First-principles data

Calculations on the (011) surface of ZnGeAsP (I212121) (ending in half a plane of As over Zn) with DFT-r2SCAN yield a lowest empty surface level below the bottom of the conduction band of 0.41 eV and an average surface stress (fxx + fyy)/2 (positive in tension) of 2.5 N/m.

With DFT-r2SCAN, we obtain for the (10-11) surface of Be3N2 (P63/mmc) (ending in half a plane of N over 2 Be) a lowest empty surface level below the bottom of the conduction band of 0.95 eV and an average surface stress (fxx + fyy)/2 (positive in tension) of 0.9 N/m.

Calculations on the (101) face of BaBiO2Cl (Cmcm, No. 63) (top layer 0.5 Cl (out of BaBiCl), then O, BaBiCl0.5 (out of BaBiCl) and O) with DFT-r2SCAN yield a lowest empty surface level below the bottom of the conduction band of 0.36 eV and an average surface stress (fxx + fyy)/2 (positive in tension) of 0.5 N/m.

Calculations on the (110) face of chalcopyrite magnesium silicon arsenide (top layer As, then MgSi) with DFT-r2SCAN yield a lowest empty surface level below the bottom of the conduction band of 0.43 eV and an average surface stress (fxx + fyy)/2 (positive in tension) of 0.8 N/m.

Calculations on the (010) face of Sr6Si2O (P21/c, No. 14) (top layer Sr, then Sr and Si) with DFT-r2SCAN yield a lowest empty surface level below the bottom of the conduction band of 0.32 eV and an average surface stress (fxx + fyy)/2 (positive in tension) of 0.8 N/m.

With DFT-r2SCAN, we obtain for the (10-17) face of ordered Mg0.5Cd0.5O (R-3m, No. 166) (top layer a half-occupied layer of Cd, then O) a lowest empty surface level below the bottom of the conduction band of 0.65 eV and an average surface stress (fxx + fyy)/2 (positive in tension) of 1.5 N/m.

With DFT-r2SCAN, we obtain for the (100) face of Rb3TiF7 (P4/mbm, No. 127) (top layer Rb, then F) a lowest empty surface level below the bottom of the conduction band of 0.10 eV and an average surface stress (fxx + fyy)/2 (positive in tension) of 0.2 N/m.

With DFT-r2SCAN, we obtain for the (001) face of ordered ZnSiAs0.5P1.5 (C2, No. 5) (top layer a half-occupied layer of As, then Zn) a lowest empty surface level below the bottom of the conduction band of 0.36 eV and an average surface stress (fxx + fyy)/2 (positive in tension) of 2.8 N/m.

With r2SCAN+rVV10, we obtain for the (021) face of antimony triselenide (P21/c, No. 14) (top layer 2 Se, then Sb) a lowest empty surface level below the bottom of the conduction band of 0.46 eV and an average surface stress (fxx + fyy)/2 (positive in tension) of 0.9 N/m.

Calculations on the (10-1) face of CuMn(PO4)2 (P21/m, No. 11) (top layer 2 O, then O) with DFT-r2SCAN yield a lowest empty surface level below the bottom of the conduction band of 0.16 eV and an average surface stress (fxx + fyy)/2 (positive in tension) of 0.0 N/m.

Calculations on the (100) face of MnPt3O6 (Cmmm, No. 65) (top layer a half-occupied layer of O, then a half-occupied layer of Pt, a half-occupied layer of O and MnPtO2) with DFT-r2SCAN yield a lowest empty surface level below the bottom of the conduction band of 0.33 eV and an average surface stress (fxx + fyy)/2 (positive in tension) of 4.0 N/m.

Calculations on the (100) face of Ag2CuVTe4 (P-42m, No. 111) (top layer a half-occupied layer of Ag, then 2 Te) with r2SCAN+rVV10 yield a lowest empty surface level below the bottom of the conduction band of 0.13 eV and an average surface stress (fxx + fyy)/2 (positive in tension) of 0.2 N/m.

Calculations on the (100) face of BaCoOS (Cmcm, No. 63) (top layer BaCoOS, then BaCoOS) with DFT-r2SCAN yield a lowest empty surface level below the bottom of the conduction band of 0.50 eV and an average surface stress (fxx + fyy)/2 (positive in tension) of -0.6 N/m.

With DFT-r2SCAN, we obtain for the (112) face of Sr3TiO5 (I4/mcm, No. 140) (top layer a half-occupied layer of Sr4O2, then 2 O) a lowest empty surface level below the bottom of the conduction band of 1.30 eV and an average surface stress (fxx + fyy)/2 (positive in tension) of -0.8 N/m.

With DFT-r2SCAN, we obtain for the (101) face of BaNd2PtO5 (P4/mbm, No. 127) (top layer Nd, then 2 O) (remark: 4f levels left out) a lowest empty surface level below the bottom of the conduction band of 1.54 eV and an average surface stress (fxx + fyy)/2 (positive in tension) of 1.3 N/m.

With DFT-r2SCAN, we obtain for the (100) surface of YOF (Pnma) (ending in F over Y) a lowest empty surface level below the bottom of the conduction band of 0.25 eV and an average surface stress (fxx + fyy)/2 (positive in tension) of 0.8 N/m.

Calculations on the (010) face of MnFeSi2O6 (C2/c, No. 15) (top layer a half-occupied layer of Fe, then 2 O) with r2SCAN+U yield a lowest empty surface level below the bottom of the conduction band of 0.50 eV and an average surface stress (fxx + fyy)/2 (positive in tension) of 1.4 N/m.

Calculations on the (001) face of lanthanum copper oxytelluride (P4/nmm, No. 129) (top layer a half-occupied layer of Cu, then Te) with DFT-r2SCAN yield a lowest empty surface level below the bottom of the conduction band of 0.53 eV and an average surface stress (fxx + fyy)/2 (positive in tension) of -1.2 N/m.

With DFT-r2SCAN, we obtain for the (110) face of BaGd2O4 (Fd-3m, No. 227) (top layer a half-occupied layer of Gd, then O) a lowest empty surface level below the bottom of the conduction band of 1.87 eV and an average surface stress (fxx + fyy)/2 (positive in tension) of -0.3 N/m.

Calculations on the (100) face of TiSnO3 (P21/m, No. 11) (top layer Sn, then O) with r2SCAN+rVV10 yield a lowest empty surface level below the bottom of the conduction band of 0.11 eV and an average surface stress (fxx + fyy)/2 (positive in tension) of 0.0 N/m.

Calculations on the (110) face of Ca3Ga2N4 (C2/c, No. 15) (top layer Ca, then N) with DFT-r2SCAN yield a lowest empty surface level below the bottom of the conduction band of 1.01 eV and an average surface stress (fxx + fyy)/2 (positive in tension) of 1.5 N/m.

Calculations on the (011) face of Na4MoO2N2 (P-1, No. 2) (top layer Na, then Na and N) with DFT-r2SCAN yield a lowest empty surface level below the bottom of the conduction band of 0.20 eV and an average surface stress (fxx + fyy)/2 (positive in tension) of 0.3 N/m.

With r2SCAN+U, we obtain for the (110) surface of Rb2Mn3O4 (C2/c) (ending in Rb over O) a lowest empty surface level below the bottom of the conduction band of 0.33 eV and an average surface stress (fxx + fyy)/2 (positive in tension) of 0.5 N/m.

Calculations on the (101) face of distrontium cuprate (Immm, No. 71) (top layer Sr, then O) with DFT-r2SCAN (remark: The ionisation energy lies outside the usual range, so it may be wrong) yield a lowest empty surface level below the bottom of the conduction band of 0.27 eV and an average surface stress (fxx + fyy)/2 (positive in tension) of 0.3 N/m.

Calculations on the (010) surface of MnPO4·H2O (C2/c) (ending in 2 O over 2 H and P) with r2SCAN+U yield a lowest empty surface level below the bottom of the conduction band of 0.79 eV and an average surface stress (fxx + fyy)/2 (positive in tension) of 1.5 N/m.

Calculations on the (110) surface of Ba2ZnF6 (Cmce) (ending in F over Ba) with DFT-r2SCAN yield a lowest empty surface level below the bottom of the conduction band of 0.22 eV and an average surface stress (fxx + fyy)/2 (positive in tension) of 0.1 N/m.

Calculations on the (10-11) face of Bi2Si3O9 (P63/m, No. 176) (top layer SiO, then O) with DFT-r2SCAN yield a lowest empty surface level below the bottom of the conduction band of 0.13 eV and an average surface stress (fxx + fyy)/2 (positive in tension) of -0.5 N/m.

Calculations on the (0001) face of Ba3Al3P5 (R-3c, No. 167) (top layer 3 Ba, then 3 P) with r2SCAN+rVV10 yield a lowest empty surface level below the bottom of the conduction band of 0.11 eV and an average surface stress (fxx + fyy)/2 (positive in tension) of 0.8 N/m.

With DFT-r2SCAN, we obtain for the (10-11) face of Ba3Lu4O9 (R32, No. 155) (top layer 2 O, then Ba) a lowest empty surface level below the bottom of the conduction band of 0.52 eV and an average surface stress (fxx + fyy)/2 (positive in tension) of 0.9 N/m.

Calculations on the (21-30) surface of Pr4NS3Cl3 (P63mc) (ending in Cl (out of SCl) over SCl (out of PrNSCl), half a plane of Pr, half a plane of Pr, SCl, half a plane of Pr, PrN (out of PrNSCl), S (out of SCl) and SCl) with DFT-r2SCAN (remark: 4f levels left out) yield a lowest empty surface level below the bottom of the conduction band of 0.12 eV and an average surface stress (fxx + fyy)/2 (positive in tension) of 0.3 N/m.

Calculations on the (001) face of Cs3AlP2 (P21/c, No. 14) (top layer Cs, then Cs, P, Cs, P, Cs, Cs and Al) with r2SCAN+rVV10 yield a lowest empty surface level below the bottom of the conduction band of 0.34 eV and an average surface stress (fxx + fyy)/2 (positive in tension) of 0.2 N/m.

Calculations on the (101) face of Ba3GeO5 (I4/mcm, No. 140) (top layer a half-occupied layer of O, then O and Ba) with DFT-r2SCAN yield a lowest empty surface level below the bottom of the conduction band of 0.69 eV and an average surface stress (fxx + fyy)/2 (positive in tension) of 0.3 N/m.